[r²SCAN with half a core hole] amorphous InGaZnO4 (cooled at 270 K/ps), O atom (neighbours Ga at 1.84 Å (which has 4 O), Zn at 1.97 Å (4 O), In at 2.08 Å (6 O)), defect-free, quenched sample 6, 1 eV broadening, energy scale calibrated to ZnO's measured peak (remark: such values missed their lab check; a learned potential made the glass): O K-edge onset energy (σ = 0.25 Mb) = 531.73 eV, O K-edge XAS centroid (528–548 eV) = 539.19 eV, 1st peak energy in O K-XANES (of 3 peaks) = 534.4 eV, position of the 2nd of 3 oxygen K-edge absorption peaks = 538.0 eV, O K-edge XANES peak position (peak 3 of 3) = 544.6 eV
[LAK with a full core hole on r²SCAN geometries] amorphous Ga-Zn-O with Ga:Zn = 2:1, O atom (neighbours Ga at 1.83 Å (which has 4 O), Ga at 1.89 Å (4 O), Ga at 1.91 Å (5 O)), no defects, quench #7, broadening = 1 eV, energy calibrated to expt. ZnO peak (remark: such values missed their lab check; a learned potential made the glass): O K-edge onset energy (σ = 0.25 Mb) = 533.15 eV, O K-edge XAS centroid (528–548 eV) = 538.79 eV, 1st peak energy in O K-XANES (of 2 peaks) = 535.1 eV, position of the 2nd of 2 oxygen K-edge absorption peaks = 540.3 eV
[LAK with a full core hole on r²SCAN geometries] amorphous In-Zn oxide (In:Zn = 1:5), O atom (neighbours Zn at 1.95 Å (which has 4 O), Zn at 1.99 Å (4 O), Zn at 1.99 Å (4 O), Zn at 2.05 Å (5 O)), defect-free, quenched sample 5, 1 eV broadening, energy scale calibrated to ZnO's measured peak (remark: such values missed their lab check; a learned potential made the glass): O K-edge onset energy (σ = 0.25 Mb) = 532.15 eV, O K-edge XAS centroid (528–548 eV) = 538.86 eV, 1st peak energy in O K-XANES (of 3 peaks) = 534.4 eV, position of the 2nd of 3 oxygen K-edge absorption peaks = 537.7 eV, O K-edge XANES peak position (peak 3 of 3) = 542.4 eV
[r²SCAN with a full core hole] amorphous Ga-Zn-O with Ga:Zn = 1:2, O atom (neighbours Ga at 1.84 Å (which has 4 O), Zn at 2.05 Å (4 O), Zn at 2.05 Å (4 O), Zn at 2.09 Å (4 O)), no defects, quench #5, broadening = 1 eV, energy calibrated to expt. ZnO peak (remark: such values missed their lab check; a learned potential made the glass): O K-edge onset energy (σ = 0.25 Mb) = 532.56 eV, O K-edge XAS centroid (528–548 eV) = 538.42 eV, O K-edge XAS peak position (only peak) = 535.9 eV
[r²SCAN with a full core hole] amorphous 1:4:1 indium-gallium-zinc oxide, O atom (neighbours Ga at 1.88 Å (which has 4 O), Ga at 1.96 Å (5 O), Ga at 2.02 Å (5 O); 2.61 Å from the defect) at an O vacancy (charge +2; the missing O was bonded to 1 In and 2 Ga; nearest metals In at 1.8 Å, Ga at 2.2 Å, Ga at 2.5 Å, In at 3.2 Å and Ga at 3.5 Å), 1 eV smearing, energy calibration from the experimental ZnO peak position (remark: such values missed their lab check; a learned potential made the glass; includes a lasting rearrangement of the glass): O K-edge onset energy (σ = 0.25 Mb) = 532.14 eV, O K-edge XAS centroid (528–548 eV) = 538.45 eV, 1st peak energy in O K-XANES (of 4 peaks) = 533.9 eV, position of the 2nd of 4 oxygen K-edge absorption peaks = 536.3 eV, O K-edge XANES peak position (peak 3 of 4) = 538.5 eV, O K-edge XAS peak position (4th of 4 peaks) = 541.3 eV
[LAK with a full core hole on r²SCAN geometries] amorphous In-Zn-O with In:Zn = 2:1, O atom (of a hydroxyl; neighbours Zn at 1.96 Å (which has 4 O), In at 2.30 Å (6 O), In at 2.30 Å (5 O); H at 0.975 Å; 0.98 Å from the defect) at interstitial H (charge +1; as a hydroxyl; nearest metals In at 2.6 Å, Zn at 2.6 Å, In at 2.7 Å, In at 2.7 Å and In at 3.0 Å), 1 eV smearing, energy calibration from the experimental ZnO peak position (remark: such values missed their lab check; a learned potential made the glass; includes a lasting rearrangement of the glass): O K-edge onset energy (σ = 0.25 Mb) = 533.35 eV, O K-edge XAS centroid (528–548 eV) = 539.67 eV, 1st peak energy in O K-XANES (of 4 peaks) = 536.0 eV, position of the 2nd of 4 oxygen K-edge absorption peaks = 542.2 eV, O K-edge XANES peak position (peak 3 of 4) = 544.4 eV, O K-edge XAS peak position (4th of 4 peaks) = 547.2 eV
[LAK with a full core hole on r²SCAN geometries] amorphous In-Ga-Zn oxide (In:Ga:Zn = 1:2:1), O atom (neighbours Ga at 1.84 Å (which has 4 O), Zn at 2.00 Å (4 O), In at 2.07 Å (6 O)), defect-free, quenched sample 6, 1 eV broadening, energy scale calibrated to ZnO's measured peak (remark: such values missed their lab check; a learned potential made the glass): O K-edge onset energy (σ = 0.25 Mb) = 531.79 eV, O K-edge XAS centroid (528–548 eV) = 538.47 eV, 1st peak energy in O K-XANES (of 3 peaks) = 533.6 eV, position of the 2nd of 3 oxygen K-edge absorption peaks = 540.5 eV, O K-edge XANES peak position (peak 3 of 3) = 546.2 eV
[LAK with a full core hole on r²SCAN geometries] amorphous Ga-Zn-O with Ga:Zn = 1:5, O atom (neighbours Ga at 1.91 Å (which has 3 O), Zn at 2.00 Å (4 O), Zn at 2.00 Å (4 O), Zn at 2.17 Å (4 O); 2.48 Å from the defect) at an O vacancy (charge 0; the missing O was bonded to 1 Ga and 3 Zn; nearest metals Ga at 1.4 Å, Zn at 1.7 Å, Zn at 2.0 Å, Zn at 2.3 Å and Zn at 3.4 Å), 1 eV smearing, energy calibration from the experimental ZnO peak position (remark: such values missed their lab check; a learned potential made the glass): O K-edge onset energy (σ = 0.25 Mb) = 532.14 eV, O K-edge XAS centroid (528–548 eV) = 538.46 eV, 1st peak energy in O K-XANES (of 2 peaks) = 535.1 eV, position of the 2nd of 2 oxygen K-edge absorption peaks = 539.4 eV